Within LAK on r2SCAN geometries, an O atom (bonded to 1 In, 1 Ga and 1 Zn; 3.31 Å from the defect) at interstitial H (charge -1; as H on metal; nearest metals Zn at 1.7 Å, In at 1.9 Å, Zn at 3.2 Å, Ga at 3.3 Å and Ga at 3.3 Å) in amorphous oxide with a metal composition of In:Ga:Zn = 1:1:2 (remark: such values missed their lab check; a learned potential made the glass; usually not the lowest form at this charge; the sign means little, as η is near 1) is found to have a ¹⁷O quadrupolar coupling constant C_Q of 4.04 MHz.
An O atom (bonded to 2 In and 2 Zn at 1.98 to 2.18 Å) in amorphous oxide with a metal composition of In:Ga:Zn = 5:1:6 (defect-free, quenched sample 4) was studied in r2SCAN meta-GGA (remark: such values missed their lab check; a learned potential made the glass), where its ¹⁷O quadrupolar coupling constant C_Q equals 3.48 MHz and its η$_{Q}$ equals 0.14.
Within r2SCAN meta-GGA, an O atom (bonded to 2 In and 2 Zn at 1.96 to 2.30 Å) in InGaZnO$_{4}$ in the amorphous state (defect-free, quenched sample 4) (remark: such values missed their lab check; a learned potential made the glass) is found to have a ¹⁷O quadrupolar coupling constant C_Q of -3.18 MHz and a η$_{Q}$ of 0.37.
Within r2SCAN meta-GGA, an O atom (bonded to 1 Ga and 2 Zn at 1.80 to 1.90 Å) in amorphous oxide with a metal composition of In:Ga:Zn = 1:3:6 (defect-free, quenched sample 3) (remark: such values missed their lab check; a learned potential made the glass) is found to have a ¹⁷O quadrupolar coupling constant C_Q of 3.99 MHz and a η$_{Q}$ of 0.61.
An O atom (bonded to 2 Ga; to 1 In and 2 Ga without the defect; 1.80 Å from the defect) at interstitial H (charge -1; as a hydroxyl; nearest metals Ga at 2.5 Å, In at 2.7 Å, Ga at 2.8 Å, In at 3.1 Å and Ga at 3.3 Å) in amorphous oxide of In and Ga in the atomic ratio 1:1 was studied in LAK on r2SCAN geometries (remark: such values missed their lab check; a learned potential made the glass; it may ionize in a larger cell; metals trap two of the electrons, and in HSE06 such forms are almost never as stable as charge +1; includes a lasting rearrangement of the glass), where its ¹⁷O quadrupolar coupling constant C_Q equals 4.20 MHz.
Within LAK on r2SCAN geometries, an O atom (bonded to 3 In and 1 Zn at 1.97 to 2.30 Å) in amorphous oxide of In and Zn in the atomic ratio 1:1 (defect-free, quenched sample 4) (remark: such values missed their lab check; a learned potential made the glass; the sign means little, as η is near 1) is found to have a ¹⁷O quadrupolar coupling constant C_Q of -1.72 MHz.
Within r2SCAN meta-GGA, an O atom (bonded to 3 In at 2.02 to 2.08 Å) in amorphous oxide of In and Ga in the atomic ratio 3:1 (defect-free, quenched sample 1) (remark: such values missed their lab check; a learned potential made the glass) is found to have a ¹⁷O quadrupolar coupling constant C_Q of 5.36 MHz and a η$_{Q}$ of 0.18.
An O atom (bonded to 3 In and 1 Ga at 1.84 to 2.32 Å) (the higher in coupling of 2 such) in amorphous oxide with a metal composition of In:Ga:Zn = 10:1:1 (defect-free, quenched sample 1) was studied in HSE06 on r2SCAN geometries (remark: such values missed their lab check; a learned potential made the glass), where its ¹⁷O quadrupolar coupling constant C_Q equals -1.89 MHz.
An O atom (bonded to 2 Ga and 2 Zn; 3.89 Å from the defect) at interstitial H (charge +1; as a hydroxyl; nearest metals Ga at 2.3 Å, Ga at 2.5 Å, Zn at 2.6 Å, In at 2.7 Å and Zn at 3.2 Å) in amorphous oxide with a metal composition of In:Ga:Zn = 2:2:1 was studied in LAK on r2SCAN geometries (remark: such values missed their lab check; a learned potential made the glass), where its ¹⁷O quadrupolar coupling constant C_Q equals -3.04 MHz.
An O atom (bonded to 4 In; 2.91 Å from the defect) at an O vacancy (charge 0; the missing O was bonded to 3 In; nearest metals In at 1.5 Å, In at 2.0 Å, In at 2.3 Å, In at 3.4 Å and In at 3.6 Å) in In$_{2}$O$_{3}$ in the amorphous state was studied in r2SCAN meta-GGA (remark: such values missed their lab check; a learned potential made the glass; it may ionize in a larger cell), where its ¹⁷O quadrupolar coupling constant C_Q equals 4.45 MHz and its η$_{Q}$ equals 0.76.
Within r2SCAN meta-GGA, an O atom (bonded to 4 In; 2.83 Å from the defect) at an O vacancy holding one H (charge -1; as H on metal; the missing O was bonded to 3 In; nearest metals In at 1.8 Å, In at 2.0 Å, In at 2.5 Å, Zn at 2.6 Å and In at 3.6 Å) in amorphous oxide with a metal composition of In:Ga:Zn = 3:1:1 (remark: such values missed their lab check; a learned potential made the glass; metals trap two of the electrons, and in HSE06 such forms are almost never as stable as charge +1) is found to have a ¹⁷O quadrupolar coupling constant C_Q of 3.52 MHz and a η$_{Q}$ of 0.45.
Within r2SCAN meta-GGA, an O atom (bonded to 1 Ga and 3 Zn; 2.80 Å from the defect) at interstitial H (charge -1; as a hydroxyl; nearest metals Zn at 2.3 Å, Zn at 2.4 Å, Ga at 2.5 Å, Zn at 2.5 Å and Zn at 2.6 Å) in amorphous oxide of Ga and Zn in the atomic ratio 1:5 (remark: such values missed their lab check; a learned potential made the glass; it may ionize in a larger cell; metals trap two of the electrons, and in HSE06 such forms are almost never as stable as charge +1; includes a lasting rearrangement of the glass) is found to have a ¹⁷O quadrupolar coupling constant C_Q of -1.83 MHz and a η$_{Q}$ of 0.88.